DFT results

Task: estimate the DFT-PBEsol result for Ca$_{2}$Pd$_{2}$Bi (C2/c).
Answer: compression modulus 65 GPa

Q: What does DFT-PBEsol give for a neutral Sr vacancy in LiSr2Fe2N3 (C2/c) (32-atom cell)?
A: The mean outward NN displacement Δr around the defect is 0.140 angstrom and the maximum displacement of a host atom from its unrelaxed position is 0.567 angstrom.

Q: What does DFT-r2SCAN give for Mg$_{4}$NbPd$_{5}$ (P4/mmm)?
A: The electronic density of states near the Fermi level (within about 0.2 eV) is 0.391 states/eV per atom.

Task: estimate the vdW-DF2 result for Na$_{5}$CuO$_{2}$S (P4/mmm).
Answer: theoretical maximum bandgap in the neighbourhood of the Fermi energy 1.550 eV and theoretical ε(lowest unoccupied) − ε(highest occupied) 1.550 eV

Q: What does DFT-PBEsol give for a (100) slab of ordered Cd$_{0.6}$Zn$_{0.4}$S (approx. thickness: 8 Å, orientation: {110} (parent cubic basis), substitution: Se for outermost S)?
A: The theoretical lowest direct band-gap energy E$_{dir}$ is 1.663 eV.

Q: What does r²SCAN+D3(BJ) give for bismuth substituting for hafnium (next to 2 S, 1 Se and 3 Te) in Hf$_{3}$S$_{2}$SeTe$_{3}$ (Cm) (1 in every 9 substituted)?
A: The lattice parameter a is 14.91 angstrom, the b-axis lattice constant is 3.836 angstrom, the unit cell dimension c is 9.238 angstrom, the avg. dopant–NN distance (6 neighbors) is 2.942 angstrom and the per-atom volume change ΔV/V$_{0}$ is 2.031 %.

Q: What does DFT-r2SCAN give for niobium substituting for tantalum in TaIrCo (P6$_{3}$/mmc) (with 16.7% niobium)?
A: The lattice parameter a is 4.232 angstrom, the unit cell dimension c is 5.333 angstrom, the avg. dopant–NN distance (11 neighbors) is 2.669 angstrom and the per-atom volume change ΔV/V$_{0}$ is 0.035 %.

Q: What does r²SCAN+D3(BJ) give for Zn$_{5}$HgSe$_{6}$ (P1)?
A: The volume is 21 Å^3/atom.